At the PBE level, CdZn7S8 (space group P3m1) (+5.4% shear strain between [0001] and [1-100]) shows a lowest ω_opt(Γ) (< 0 if imaginary) of 28.62 cm⁻¹, a direction-averaged optical dielectric constant of 6.017 and a directionally averaged long-wavelength refractive index of 2.453.
According to PBEsol, orthorhombic W2MoSi6 (space group C222) has a lowest ω_opt(Γ) (< 0 if imaginary) of 156.0 cm⁻¹.
According to PBEsol, orthorhombic TlGaPAs (space group Pmm2) has a lowest ω_opt(Γ) (< 0 if imaginary) of 48.21 cm⁻¹.
According to SevenNet-l3i5 (machine-learned potential), tetragonal Ba2SrHf3O9 (space group P4/mmm) has a lowest ω_opt(Γ) (< 0 if imaginary) of 33.39 cm⁻¹.
At the PBEsol level, trigonal InGaPSb (space group P3m1) (-1.2% (0001) biaxial strain) shows a lowest ω_opt(Γ) (< 0 if imaginary) of 40.58 cm⁻¹.
According to PBEsol, cubic Cs3AlF6 (space group Fm-3m) (+2% uniaxial strain along [111], other dimensions held) has a lowest ω_opt(Γ) (< 0 if imaginary) of -46.01 cm⁻¹, a direction-averaged optical dielectric constant of 2.308, a directionally averaged long-wavelength refractive index of 1.519 and a double refraction (n_e − n_o) of -0.003.
According to PET-OMAD-S (machine-learned potential), tetragonal PbZnTe2 (space group P-4m2) has a lowest ω_opt(Γ) (< 0 if imaginary) of 26.74 cm⁻¹.
At the SevenNet-l3i5+D3(BJ) (machine-learned potential) level, trigonal In4TeSe2S (space group P3m1) shows a lowest ω_opt(Γ) (< 0 if imaginary) of 17.08 cm⁻¹.
According to PET-OMAD-S (machine-learned potential), hexagonal TiSiC2 (space group P6_3mc) has a lowest ω_opt(Γ) (< 0 if imaginary) of 100.0 cm⁻¹.
According to MACE-MPA-0 (machine-learned potential), rhombohedral ordered Sn0.2Si0.8C (space group R3m) has a lowest ω_opt(Γ) (< 0 if imaginary) of 92.70 cm⁻¹.
According to SevenNet-l3i5 (machine-learned potential), rock-salt HfC (space group Fm-3m) (uniaxial ε_[001] = +1.5%, ε_⊥ = 0) has a lowest ω_opt(Γ) (< 0 if imaginary) of 265.0 cm⁻¹.
At the PET-MAD-S 1.6 (machine-learned potential) level, K2Na2PBr (space group P4mm) shows a lowest ω_opt(Γ) (< 0 if imaginary) of 53.61 cm⁻¹.